DFT results

TASK predicts that CsNbN2 in Fd-3m has an absorption edge at α = 10 μm⁻¹ of 2.682 eV, an optical reflectivity at a wavelength of 589 nm of 21.22 %, an index of refraction n for 589 nm light of 2.708, an extinction coefficient at 589 nm of 0.001, an index of refraction n for 193 nm light of 2.100 and an extinction coefficient at 193 nm of 0.697. DFT (LDA) gives the Ti-Co-Cu compound TiCo4Cu in F-43m (remark: doubtful: it includes the strain energy of another functional's geometry) a formation energy per atom of -0.1 eV/atom. PET-OMAD-S (machine-learned potential) predicts that the Rh-Pd compound Rh3Pd5 in I-4m2 has a bulk modulus B_0 of 225 GPa. DFT-PBEsol predicts that Pb4Zn4Se2Te3S3 in Pm (on the lattice of Pb4Sn4Se2Te3S3) has a mean NN distance of 2.612 angstrom. DFT-r2SCAN predicts that BaCa4Bi2O2 in Pmm2 has a formation energy per atom of -1.9 eV/atom. r2SCAN+SOC predicts that ZrTaHf6 in Amm2 has a formation energy per atom of 0.1 eV/atom. DFT-HSE06 gives ZnTaVO6 (zinc tantalum vanadium oxide) in Cm a calculated smallest direct gap of 3.969 eV. DFT-HSE06 predicts that Cr2SbTe6 in P-31m has a magnetic moment per atom of 0.5 μB/atom.